Calculations on the gas-phase reaction Ta(NEt2)5 + H2O → Ta(NEt2)4(OH) + HNEt2 with transition-state theory on r2SCAN-D4//PBE0-D3(BJ) (remark: not checked against measurements; the reactants first form a complex; the barrier from the reactants' complex may be much higher) yield a common logarithm of the pseudo-unimolecular rate constant in s⁻¹ at 200 °C with the co-reactant at 100 Pa of 1.7, a common logarithm of the pseudo-unimolecular rate constant in s⁻¹ at 300 °C with the co-reactant at 100 Pa of 1.6 and a common logarithm of the pseudo-unimolecular rate constant in s⁻¹ at 400 °C with the co-reactant at 100 Pa of 1.6.
With transition-state theory on ωB97M-V//PBE0-D3(BJ), we obtain for the gas-phase reaction TaH5 + HF → TaH4F + H2 (remark: not checked against measurements; the reactants first form a complex; the barrier from the reactants' complex may be much higher; at the collision or kT/h limit) a common logarithm of the pseudo-unimolecular rate constant in s⁻¹ at 200 °C with the co-reactant at 100 Pa of 7.0.